First-principles data

## monoclinic Al3AsO6 (P2_1/m, no. 11)
r2SCAN+rVV10 results
volume: 10 Å³/atom